Calculated properties

[HSE06] ordered Ga0.5Al0.5Te [P-6m2]: computed VBM–CBM gap = 1.20 eV
[r2SCAN with spin–orbit coupling] Zr2MnIr3 [R-3m]: MAE density = 4.56 MJ/m³, E_MCA = 2.8 meV per magnetic atom
[r2SCAN+rVV10] Ca4GeBr5 [C2/m]: cell volume per atom = 31.0 Å³/atom
[r2SCAN] Y2ScRhAl3Si2 [Amm2]: plasma energy = 2.72 eV, root-mean-square Fermi velocity = 4.35 ×10⁵ m/s, ρ·λ = 30.4 ×10⁻¹⁶ Ω m², minimum plasma energy ħω_p = 2.59 eV, maximum Drude plasma frequency = 2.92 eV, figure of merit ρλ along the optimal transport axis = 24.0 ×10⁻¹⁶ Ω m²
[r2SCAN] Fe2Co3Ge [P-3m1]: interband contribution to ε_2 at 3 eV = 17, interband contribution to ε_2 at 5 eV = 6.3
[r2SCAN] LaNiIrAs2 [P4/nmm]: E_f = -0.91 eV atom⁻¹
[r2SCAN] HfSn(PO4)2 [C2/m]: EFG tensor eigenvalue V_zz for P = -3.08 ×10²¹ V/m², P-site field-gradient asymmetry parameter = 0.04
[HSE06] Tm(SeO3)Cl [Pnma] (remark: 4f levels left out): computed VBM–CBM gap = 6.01 eV